Crystal	System	Functional	Remark	Arrhenius activation energy at 250 °C, relative to the adsorbed state [eV]	log10 of the frequency factor for reaction of the adsorbed molecule in s⁻¹ at 250 °C	log10 of the surface reaction rate constant relative to the adsorbed state, k in s⁻¹, T = 250 °C	log10(k_−1/s⁻¹) for the reverse step at 250 °C	Arrhenius activation energy for desorption of the gaseous product at 250 °C [eV]	log₁₀ of the Arrhenius prefactor for desorption of the gaseous reaction product, in s⁻¹, at 250 °C
amorphous HfO2 with 6.7 OH per 100 Å² of surface	reaction [C6H5O3P]H* + HfCl4 → [C6H5O3P]HfCl3* + HCl at a full inhibitor layer of phenylphosphonic acid (bound by PhPO3H2 + OH* → PC6H5O3* + H* + H2O; 3.3 per nm²), less one molecule per cell,, supercell area 1.19 nm², p_gas = 10 Pa	transition-state theory on r²SCAN+rVV10	not checked against measurements; one patch of a glass that a learned potential made; with estimated vibrations	0.60	13.1	7.3	10.5	0.33	15.9